{"formula": "tetragonal Ca3Ag4In", "sg": "#123", "xc": "r2SCAN", "σ_abs/V for a small spherical nanoparticle in water at λ = 400–700 nm [μm²/μm³]": 36, "σ_abs/V for a small spherical nanoparticle in water at λ = 700–1350 nm [μm²/μm³]": 3.6}